Calculated properties

cubic Sc2O3, C_Sc, substitutional on Wyckoff letter d (multiplicity 24), surrounded by 6 oxygen atoms averaging 2.12 Å away
functional: DD-RSH-CAM
remark: this method missed its lab check
highest stable charge: 1 e
lowest stable charge: -1 e